| Formula | Space group | Theory | Remark | E_f [eV/atom] |
|---|---|---|---|---|
| GaHf2P | Cmcm | PBEsol | - | -0.95 |
| Al2Mo3W3 | R32 | PET-OMAD-S (machine-learned potential) | - | -0.14 |
| ZnPt4La | F-43m | HSE06 | doubtful: it includes the strain energy of another functional's geometry | -0.92 |
| BiRuZrLi | F-43m | PBEsol | - | -0.40 |
| In4BSb5 | Imm2 | SCAN+rVV10 | doubtful: it includes the strain energy of another functional's geometry | 0.06 |
| V2Cs2TeSSe4 | P1 | PBEsol | - | -0.82 |
| TlLiSSe | Cc | PBEsol | - | -0.62 |
| CuPdHfSi2 | I-4m2 | HSE06 | - | -0.67 |
| MgZn4O5 | R-3m | SevenNet-0 (machine-learned potential) | - | -1.62 |
| Y4GaInSb6 | Cm | r2SCAN+SOC | - | -0.70 |
| Al2GaInN4 | Amm2 | r2SCAN | - | -0.96 |
| PdTaGeSi | Pmn21 | PBEsol | - | -0.29 |